Q: What does PBEsol on rescaled r2SCAN geometries give for an isolated [111] wire in vacuum, 1.73 nm in diameter, of cubic Ta (space group Im-3m) (longitudinal transport at 300 K, 37 atoms per period) (remark: not checked against measurements; functionals differ widely on its moments; its moments gain little, and may vanish with more k-points; the k-mesh may miscount a channel)?
A: The ballistic conductance G_b is 22.2 G₀, the area-specific ballistic conductance G_bal/A is 0.747 ×10¹⁵ S/m², the ballistic conductance per area normalized to the bulk value is 0.415 and the CRTA conductivity divided by the bulk value at identical τ is 0.230.

Task: estimate the PBEsol on rescaled r2SCAN geometries result for an isolated [100] wire in vacuum, 0.95 nm in diameter, of cubic RhAl (space group Pm-3m) (16-atom Al8Rh8 repeat unit, axial transport at 300 K) (remark: not checked against measurements).
Answer: conductance in the ballistic limit (Fermi energy shifted by -0.2 eV) 8.86 G₀, conductance in the ballistic limit (Fermi energy shifted by -0.1 eV) 8.45 G₀, conductance in the ballistic limit (Fermi energy shifted by +0.1 eV) 6.44 G₀ and conductance in the ballistic limit (Fermi energy shifted by +0.2 eV) 5.32 G₀

Task: estimate the r2SCAN meta-GGA result for an isolated [100] wire in vacuum, 0.44 nm in diameter, of tetragonal NbAs (space group I41md) (3-atom NbAs2 repeat unit, axial transport at 300 K) (remark: not checked against measurements; magnetic here, unlike the bulk, perhaps spuriously).
Answer: ballistic conductance G_b 1.40 G₀, area-specific ballistic conductance G_bal/A 0.706 ×10¹⁵ S/m², ballistic conductance per area normalized to the bulk value 14.0, CRTA conductivity divided by the bulk value at identical τ 11.7 and majority-spin ballistic conductance fraction G_maj/(G_maj + G_min) 100 %

Q: What does PBEsol on rescaled r2SCAN geometries give for an isolated [100] wire in vacuum, 0.58 nm in diameter, of orthorhombic TiSi2 (space group Fddd) (a shortest and c longest, Ti3Si6 per period, 9 atoms in total, 300 K, current parallel to the wire) (remark: not checked against measurements; partly reconstructed from the ideal cut)?
A: The conductance in the ballistic limit (Fermi energy shifted by -0.2 eV) is 0.882 G₀, the conductance in the ballistic limit (Fermi energy shifted by -0.1 eV) is 0.928 G₀, the conductance in the ballistic limit (Fermi energy shifted by +0.1 eV) is 1.38 G₀ and the conductance in the ballistic limit (Fermi energy shifted by +0.2 eV) is 1.64 G₀.